Th3Ge2 [P4/mbm], -2.25% biaxial strain in the (001) plane | WC | electronic density of states near the Fermi level (within about 0.2 eV): 0.913 states/eV per atom
ordered In0.5Ga0.5P0.5Sb0.5 [No. 156], cell parameters taken from InGaAsSb | LDA | electronic density of states near the Fermi level (within about 0.2 eV): 0.150 states/eV per atom | avg. Fermi velocity v_F: 3.395 10⁵ m/s
Pb3Si5 [No. 25], +2% isotropic strain within the (001) plane | r2SCAN+rVV10 | electronic density of states near the Fermi level (within about 0.2 eV): 0.195 states/eV per atom | half-trace of the in-plane stress tensor (compression negative): 1.613 GPa
VInSe4 [No. 10] | PBE+D3(BJ) | electronic density of states near the Fermi level (within about 0.2 eV): 0.547 states/eV per atom | DOS spin polarization near E_F: 27.58 % | max. atomic spin moment m_s: 0.586 Bohr magnetons
La2CdGe [Amm2], on the lattice of La2CdSi | RPBE | electronic density of states near the Fermi level (within about 0.2 eV): 1.131 states/eV per atom | avg. Fermi velocity v_F: 1.979 10⁵ m/s
SnZrS2Te2, sheet | r2SCAN | electronic density of states near the Fermi level (within about 0.2 eV): 0.265 states/eV per atom
SnZrSe4, two-dimensional (2D) nanosheet, isotropic in-plane strain of +1.6% | PBEsol | electronic density of states near the Fermi level (within about 0.2 eV): 0.208 states/eV per atom | E_strain: 4.309 meV/atom | average in-plane stress σ_2D (+ tensile, − compressive): 1.049 N/m
Sn4Ge3 [No. 12] | LAK | electronic density of states near the Fermi level (within about 0.2 eV): 0.419 states/eV per atom
Co2WTi [No. 123] | revPBE | electronic density of states near the Fermi level (within about 0.2 eV): 0.969 states/eV per atom | avg. Fermi velocity v_F: 3.022 10⁵ m/s
TaTe2, two-dimensional (2D) nanosheet | PBEsol | electronic density of states near the Fermi level (within about 0.2 eV): 0.675 states/eV per atom | mean in-plane stiffness (2D Young's modulus): 63.69 N/m
CuZrTi [No. 107], cell parameters taken from HfZrCu | r2SCAN | electronic density of states near the Fermi level (within about 0.2 eV): 0.613 states/eV per atom | avg. Fermi velocity v_F: 3.112 10⁵ m/s
Rh2LaAs2 [No. 129] | PBE | electronic density of states near the Fermi level (within about 0.2 eV): 0.700 states/eV per atom
L10 NiCu [P4/mmm], +0.5% uniaxial strain along [110] | LDA (remark: doubtful) | electronic density of states near the Fermi level (within about 0.2 eV): 1.092 states/eV per atom
Nb3Sn [Pm-3m], at 1.5 GPa | LDA | electronic density of states near the Fermi level (within about 0.2 eV): 1.018 states/eV per atom | avg. Fermi velocity v_F: 3.067 10⁵ m/s
NiCoGeSi [No. 25], -1% isotropic strain within the (100) plane | rev-vdW-DF2 (remark: doubtful: it relaxed to a cell whose proportions differ from the given one's by over 8%) | electronic density of states near the Fermi level (within about 0.2 eV): 0.593 states/eV per atom | avg. Fermi velocity v_F: 2.948 10⁵ m/s | E_strain: 1.300 meV/atom | half-trace of the in-plane stress tensor (compression negative): -1.601 GPa
Al3Ag [No. 12], input structure in space group P-1 | r2SCAN | electronic density of states near the Fermi level (within about 0.2 eV): 0.340 states/eV per atom
Ti2ZrN3 [No. 164], at 2.5 GPa | PW91 | electronic density of states near the Fermi level (within about 0.2 eV): 0.356 states/eV per atom
MoTiHf2Si4 [No. 25] | PBEsol | electronic density of states near the Fermi level (within about 0.2 eV): 0.596 states/eV per atom
Pt6Ge2Si [No. 174], -0.8% isotropic strain within the (11-20) plane | AM05 | electronic density of states near the Fermi level (within about 0.2 eV): 0.203 states/eV per atom
IrTiO3 [No. 161] | LDA | electronic density of states near the Fermi level (within about 0.2 eV): 0.960 states/eV per atom | DOS spin polarization near E_F: 4.57 % | max. atomic spin moment m_s: 0.073 Bohr magnetons
BaSiN2 [No. 187], cell parameters taken from PbSiN2 | rev-vdW-DF2 | electronic density of states near the Fermi level (within about 0.2 eV): 0.618 states/eV per atom | avg. Fermi velocity v_F: 4.256 10⁵ m/s
CaY2CrO6 [R-3], at 12 GPa | LAK | electronic density of states near the Fermi level (within about 0.2 eV): 0.494 states/eV per atom | DOS spin polarization near E_F: 100 % | max. atomic spin moment m_s: 2.090 Bohr magnetons
PdTiSi4 [No. 166] | LDA | electronic density of states near the Fermi level (within about 0.2 eV): 0.308 states/eV per atom
NiCo3Si4 [No. 146], ε_[1-100] = -4.5%, uniaxial | PBE | electronic density of states near the Fermi level (within about 0.2 eV): 0.402 states/eV per atom